{"formula": "cubic Na6AsPO8", "sg": "P23", "case": "under 5 GPa pressure", "xc": "RPBE", "remark": "doubtful", "harmonic mean of the directional hole effective masses [mₑ]": 4.363}
{"formula": "orthorhombic CsCu2Cl3", "sg": "Cmcm", "case": "+4.5% isotropic strain within the (001) plane", "xc": "PBE", "harmonic mean of the directional hole effective masses [mₑ]": 3.620}
{"formula": "HfSSe", "case": "nanosheet, +3.2% uniaxial strain along the shortest lattice vector, other dimensions fixed", "xc": "r2SCAN", "harmonic mean of the directional hole effective masses [mₑ]": 0.221}
{"formula": "Sc2YAlO6", "sg": "P-6m2", "xc": "mBJ", "remark": "doubtful", "harmonic mean of the directional hole effective masses [mₑ]": 3.506}